DFT results

## trigonal TiMoTaSe$_6$ (space group P3m1)
rVV10 results
calculated bandgap energy: 0.00 eV

## orthorhombic CdSr$_2$RhO$_5$ (space group Immm)
DFT-LDA results
ΔE$_f$: -2.03 eV per atom

## tetragonal FeAsO$_4$ (space group I4$_1$/a), 6 GPa
DFT (PBEsol) results
net spin moment: 0.83 Bohr magnetons per atom

## LaKSeTe (space group R3m)
TPSS results
ΔE$_f$: -1.71 eV per atom

## CaGeCl4 (space group C2/m)
r2SCAN-L results
remark: doubtful: it includes the strain energy of another functional's geometry
ΔE$_f$: -1.71 eV per atom

## rhombohedral Pb$_3$ZnSTe$_3$ (space group R3m)
EV93 results
⟨ε$_∞$⟩: 7.683
strong optical absorption onset E$_{onset}$ at 10 μm⁻¹: 1.976 eV
power reflection coefficient at 589 nm: 33.21 %
refractive index at a wavelength of 589 nm: 3.569
k at 589 nm: 0.706
refractive index at a wavelength of 193 nm: 0.969

## trigonal Zr$_3$Ti$_2$S$_7$Se$_3$ (space group P3m1)
DFT-LDA results
DOS near E$_F$ (about ±0.4 eV): 0.286 states/eV per atom

## orthorhombic CsMg$_2$Pb$_2$As$_3$ (space group Pmmm)
HSE06 hybrid DFT results
DOS near E$_F$ (about ±0.2 eV): 0.092 states/eV per atom